HgZn3S2Te2 in P3m1 / optB88-vdW / formation energy: -0.47 eV per atom
Rb₂TeCl₆ in I4/m / SevenNet-l3i5 (machine-learned potential) / formation energy: -1.33 eV per atom; vs experiment: Rb2TeCl6 (Fm-3m): formation enthalpy = -1237 kJ/mol, or -1.425 eV/atom (single crystal, 298 K)
MgTi₄AlC₂ in P6̄m2 / MACE-MPA-0 (machine-learned potential) / formation energy: -0.62 eV per atom
Mg7S3Te4 in Imm2 / r2SCAN+rVV10 (remark: doubtful: it includes the strain energy of another functional's geometry) / formation energy: -1.27 eV per atom
LuZr₃N₄ in Cmmm / r2SCAN / formation energy: -1.99 eV per atom
Ti₃Cu in Immm / PBEsol / formation energy: 0.00 eV per atom
LaAgSeS in P3m1 / rMS-RPBEl / formation energy: -1.29 eV per atom
Sc₂SbSe in P4/mmm / HSE06 (remark: doubtful: it includes the strain energy of another functional's geometry) / formation energy: -1.43 eV per atom